Simulation summary

(101) surface of α-cristobalite SiO<sub>2</sub> with 4.9 Q³ silanols/nm², band of the symmetric C-H stretch of CH2 bonded to C and Mo (one mode per cell) at the reacting site after the step O-MoCl4* + AlEt3 → O-MoEtCl3* + AlEt2Cl (earlier: MoCl5 binds at O-H and loses Cl as HCl), slab model with a cell area of 1.6 nm²
functional: DFT-PBEsol
remark: such values missed their lab check in r2SCAN+rVV10; another conformer than in r2SCAN+rVV10; the product may have lower forms
harmonic wavenumber: 2946 cm-1